r²SCAN+D3(BJ) gives the point defect Ag_{Ir} in orthorhombic Ir2Ti3Si3 (Cmcm) (substitution level 1/12) a substitution energy of 2.44 eV. GGA-PBEsol gives the (110) surface of PtNi5 (P4/mmm) (10.9 Å film) a net moment of 0.63 μB per atom. GGA-PBEsol predicts that the (110) face of tetragonal ZnCuBa4 (P4/mmm) (d_slab = 11.3 Å) has a density of states within about 0.2 eV of the Fermi level of 1.029 states/eV per atom. DFT-LDA predicts that the point defect P_{Te} (site 1 of 3) in monoclinic Sn5Te6 (C2/m) (substitution level 1/18) has a density of states within about 0.4 eV of the Fermi level of 0.530 states/eV per atom. MACE-MPA-0 (machine-learned potential) predicts that the point defect Li_{Pd} in cubic AuPdTi6 (Pm-3) (substitution level 1/4) has a substitution energy of 2.75 eV. r²SCAN gives the neutral point defect V_{Zr} (site 1 of 2) in monoclinic WTa2Zr2C5 (Cm) (supercell of 30 atoms) a density of states within about 0.4 eV of the Fermi level of 0.222 states/eV per atom. r²SCAN+D3(BJ) predicts that a two-dimensional crystal of monoclinic ReMo3WS10 (Cm) (1L) has a mean distance to the nearest neighbour of 2.392 Å, a height between the outermost atoms of 3.095 Å, a lattice constant a of 3.216 Å and a lattice constant b of 27.51 Å. r²SCAN gives rhombohedral SnTiZn2O6 (R3) an energy of mixing from ZnTiO3 and ZnSnO3 in the R3c structure of 12.47 meV/atom.